First-principles data

Calculations on CrB-type ScSi [Cmcm] with r2SCAN yield a crystal density of 3.35 g cm⁻³, a crystal binding energy relative to isolated atoms of 5.22 eV/atom and an electronic DOS g(EF) of 0.486 per eV per atom. As measured, it has a density of 3.363 g/cm³ (X-ray).
With r2SCAN, we obtain for N3 Sc2 Ti2 [C2/m, No. 12] a formation energy per atom of -1.83 eV/atom.
Calculations on the (11-1) surface of wolframite-type ScTaO4 [P2/c] with r2SCAN yield a r2SCAN molecular adsorption energy of H2 of -0.18 eV.
With r2SCAN, we obtain for Cu4 Mo5 O17 (100) [P-1, No. 2] an ionization energy of 5.84 eV.
With r2SCAN, we obtain for the (001) surface of RbNaS [P4/nmm] a specific surface energy of 0.20 J/m^2.
With r2SCAN, we obtain for CaBe2Ge2 [P4/nmm] a G-modulus of 60 GPa and a Young's modulus (Y) of 144 GPa.
Calculations on S4 Te1 Tl2 [C2/m, No. 12] with r²SCAN+rVV10, without spin-orbit coupling, over all directions yield an electron band mass of 0.36 m_e.
With r²SCAN+rVV10, we obtain for a neutral Vac_In center in tetraindium triselenide (In4Se3) [Pnnm, No. 58] (indium chemical potential at its upper limit) a formation energy of 0.66 eV.